DFT results

When Zn3Pt12Cr [P4/mmm] (-1% biaxial strain in the (001) plane) is calculated with HSE06, the theoretical band gap is 0.0 eV.

When In5CdLa [P4/mmm] is calculated with rev-vdW-DF2 (remark: doubtful: it includes the strain energy of another functional's geometry), the energy of formation is -0.2 eV/atom.